First-principles data

Compound & Space group & Case & Theory & Remark & Result \\
\hline
tetragonal zirconium trialuminide (Al3Zr) & I4/mmm & D023 structure & RPBE + defect scattering theory & not checked against measurements & residual resistivity per at.% of excess Al (dilute limit, with Zr vacancy as the compensating defect) 59.3 μΩ cm; residual resistivity per at.% of excess Zr (dilute limit, with Zr on Al's site as the compensating defect, at the 4e Al site) 28.3 μΩ cm \\
silicon-doped Hf0.5Zr0.5O2, monoclinic P21/c polymorph, 6.25% cation-site doping & - & clamped to the polar phase's (111) plane at +1% biaxial strain, in its own lowest orientation, one quasi-random Hf15Zr15Si2O64 cell & r²SCAN+rVV10 & not checked against measurements; the monoclinic phase is strongly distorted & shortest edge of the pseudocubic cell 5.037 Å; middle edge of the pseudocubic cell 5.196 Å; longest edge of the pseudocubic cell 5.400 Å \\
Al2SiO5 in the amorphous state & - & reaction Si-O + H2O → Si-OH + H-O of one molecule with one Si-O bond, at one 1.6 Å bond picked as typical, with the attacked Si bonded to 4 O, and the leaving O to 2 Si at an angle of 137° to the bond, with the molecule beside it, before it reacts & r²SCAN+rVV10 & a learned potential made the glass; other bonds change too & distance from the attacked Si to the leaving O 1.60 Å; distance from the attacked Si to the molecule's O 2.90 Å; distance from the molecule's O to the transferred H 1.04 Å; distance from the leaving O to the transferred H 2.91 Å \\
pristine RuAl (110) facet & - & N atom (bonded to 2 C and Ti, and to Ru of the surface; one of 2 alike) of intact adsorbed Ti(NMe2)4, coverage 1.00 per nm² & r²SCAN on r²SCAN+rVV10 geometries & - & Bader charge of N (ground state) -1.19 e; Bader charge of N (with the core hole, counting its charge) -1.18 e; adsorbate's gain of Bader electrons with the core hole (which overstates the charge transfer) 0.65 \\